Simulation summary

Crystal & System & Method & Remark & Result \\
\hline
glassy InGaZnO$_4$ & In atom (with a share of the trapped electrons; neighbours O at 2.19, 2.20, 2.23, 2.24 and 2.28 Å; nearest metal Ga at 2.95 Å; 1.85 Å from the defect) at an O vacancy (charge 0; the missing O was bonded to 3 In and 1 Ga; nearest metals Ga at 1.4 Å, In at 1.9 Å, In at 2.2 Å, In at 2.6 Å and Ga at 3.4 Å) & LAK on r2SCAN geometries & such values missed their lab check, which had only other elements; a learned potential made the glass; the sign means little, as η is near 1 & quadrupole coupling C_Q of ¹¹⁵In 76 MHz; field-gradient asymmetry η 0.99 \\
amorphous mixed oxide of indium, gallium and zinc in the atomic proportions 2:2:1 & In atom (bonded to 5 O at 2.05 to 2.30 Å), quenched sample no. 7, free of defects & LAK on r2SCAN geometries & such values missed their lab check, which had only other elements; a learned potential made the glass & quadrupole coupling C_Q of ¹¹⁵In -381 MHz \\
amorphous In-Zn oxide (In:Zn = 5:1) & In atom (bonded to 4 O; to 5 O without the defect; 3.55 Å from the defect) at interstitial H (charge -1; as a hydroxyl; nearest metals Zn at 2.4 Å, Zn at 2.5 Å, In at 2.7 Å, In at 2.7 Å and In at 3.5 Å) & LAK on r2SCAN geometries & such values missed their lab check, which had only other elements; a learned potential made the glass; it may ionize in a larger cell; metals trap two of the electrons, and in HSE06 such forms are almost never as stable as charge +1; includes a lasting rearrangement of the glass & quadrupole coupling C_Q of ¹¹⁵In -309 MHz \\
amorphous mixed oxide of indium, gallium and zinc in the atomic proportions 2:1:1 & In atom (bonded to 5 O at 2.04 to 2.19 Å), quenched sample no. 5, free of defects & LAK on r2SCAN geometries & such values missed their lab check, which had only other elements; a learned potential made the glass & quadrupole coupling C_Q of ¹¹⁵In 255 MHz \\